* BaCaIrAgN [Imma, orthorhombic], +1% biaxial strain in (001), no Poisson relaxation: r2SCAN mean nearest-neighbour distance 2.527 Å, min. Ag–1NN distance 3.335 Å, longest Ag bond length in the first coordination shell 3.335 Å
* GeIn4STe6 [P-3m1, trigonal], same cell size and shape as GeAs4STe6: r2SCAN+rVV10 mean nearest-neighbour distance 2.828 Å, average nearest-neighbor distance at the 6-coordinate In site 2.888 Å
* AgCu2SbTe4 [I-42m, tetragonal], same cell size and shape as AgCu2AsTe4: r2SCAN mean nearest-neighbour distance 2.580 Å, average nearest-neighbor distance at the 4-coordinate Sb site 2.776 Å
* CrB [Cmcm], +2.25% shear strain between [001] and [010]: r2SCAN mean nearest-neighbour distance 1.949 Å, min. B–1NN distance 1.758 Å, longest B bond length in the first coordination shell 1.783 Å
* rock salt TiN [Fm-3m, cubic], +3.6% shear, axes [001] and [110]: r2SCAN mean nearest-neighbour distance 2.116 Å, min. N–1NN distance 2.116 Å, longest N bond length in the first coordination shell 2.117 Å
* ordered HgSe0.125Te0.875 [P-4m2, tetragonal], same cell size and shape as Cd8SeTe7: r2SCAN mean nearest-neighbour distance 2.790 Å, average nearest-neighbor distance at the 4-coordinate Hg site 2.817 Å
* SrSnO3 [Imma, orthorhombic], +2.25% shear, axes [001] and [100]: r2SCAN mean nearest-neighbour distance 2.144 Å, min. Sr–1NN distance 2.509 Å, longest Sr bond length in the first coordination shell 2.646 Å
* YAuSe2 [R-3m, rhombohedral], same cell size and shape as YAuS2: r2SCAN mean nearest-neighbour distance 2.410 Å, mean first-shell distance ⟨R⟩ for the Se site 2.303 Å
* CdZn4Se2Te3 [R3m], on the lattice of CdZn4S2Te3: r2SCAN mean nearest-neighbour distance 2.510 Å, average nearest-neighbor distance at the 4-coordinate Se site 2.520 Å
* AlPO4 [I-4, tetragonal]: r2SCAN (remark: doubtful: two programs disagree under PBEsol) mean nearest-neighbour distance 1.559 Å
* HgInBr [F-43m, cubic], same cell size and shape as HgInI: HSE06 mean nearest-neighbour distance 3.450 Å, average nearest-neighbor distance at the 4-coordinate Br site 3.450 Å
* NaBO2 [I-42d], on the lattice of AgBO2: r2SCAN mean nearest-neighbour distance 1.727 Å, average nearest-neighbor distance at the 4-coordinate Na site 2.352 Å
* CaBr3 [P-1], on the lattice of SrBr3: r2SCAN mean nearest-neighbour distance 2.814 Å, average nearest-neighbor distance at the 7-coordinate Ca site 3.099 Å
* SrO2 [Pna21], on the lattice of CaO2: HSE06 mean nearest-neighbour distance 1.738 Å, average nearest-neighbor distance at the 8-coordinate Sr site 2.431 Å
* Cs2MgGeCl6 [Fm-3m, cubic], same cell size and shape as Cs2CdGeCl6: HSE06 mean nearest-neighbour distance 2.828 Å, average nearest-neighbor distance at the 6-coordinate Mg site 2.578 Å
* BiIn3S2Te4 [R3m], on the lattice of BiSc3S2Te4: r2SCAN+D3(BJ) mean nearest-neighbour distance 2.812 Å, mean first-shell distance ⟨R⟩ for the In site 2.880 Å
* 1T-NbSe2 [P-3m1], +1.8% shear strain between [11-20] and [0001]: rVV10 mean nearest-neighbour distance 2.639 Å, min. Se–1NN distance 2.639 Å, longest Se bond length in the first coordination shell 2.642 Å
* W2SiGe [Pmmm], on the lattice of Ti2SiGe: r2SCAN mean nearest-neighbour distance 2.622 Å, average nearest-neighbor distance at the 12-coordinate W site 2.802 Å
* WV2C2 [R-3m, rhombohedral], same cell size and shape as TiV2C2: r2SCAN mean nearest-neighbour distance 2.034 Å, average nearest-neighbor distance at the 6-coordinate W site 2.170 Å
* Sr3MoO6 [C2/m, monoclinic], same cell size and shape as Ba3MoO6: HSE06 mean nearest-neighbour distance 2.128 Å, mean first-shell distance ⟨R⟩ for the Sr site 2.627 Å
* Sr3Ti2ZrO9 [P-3m1], +2.4% biaxial strain in the (0001) plane, other dimensions held: r2SCAN mean nearest-neighbour distance 2.152 Å, min. Ti–1NN distance 1.969 Å, longest Ti bond length in the first coordination shell 2.010 Å
* PtCoO2 [R-3m], +2.25% shear strain between [0001] and [11-20]: r2SCAN mean nearest-neighbour distance 1.918 Å, min. Co–1NN distance 1.890 Å, longest Co bond length in the first coordination shell 1.899 Å
* MgPbSn4Se6 [P2/m], +2.4% shear strain between [001] and [010]: r2SCAN mean nearest-neighbour distance 2.884 Å, min. Mg–1NN distance 2.793 Å, longest Mg bond length in the first coordination shell 2.933 Å
* AuSn [P21/m, monoclinic]: r2SCAN (remark: doubtful: two programs disagree under PBEsol) mean nearest-neighbour distance 2.785 Å, c lattice constant 5.555 Å, minimum nearest-neighbour distance for Au 2.785 Å